Simulation summary

| compound | symmetry | theory | result |
|---|---|---|---|
| titanium palladium antimonide (Ti₆PdSb₂) | P6̄2m | DFT-r2SCAN | titanium 3d occupation number per atom 3.0; band center ε_3d − EF of occupied Ti states -1.44 eV; palladium 4d occupation number per atom 9.0; band center ε_4d − EF of occupied Pd states -4.43 eV; antimony 5s occupation number per atom 1.5; band center ε_5s − EF of occupied Sb states -10.48 eV |
| calcium copper silicide (CaCu₂Si) | P6₃/mmc | DFT-r2SCAN | copper 3d occupation number per atom 9.8; band center ε_3d − EF of occupied Cu states -3.69 eV; silicon 3p occupation number per atom 3.9; band center ε_3p − EF of occupied Si states -3.32 eV |